DFT results

KInSi [P-6m2] by PET-MAD-S 1.6 (machine-learned potential) -> volume 30.9 Å³/atom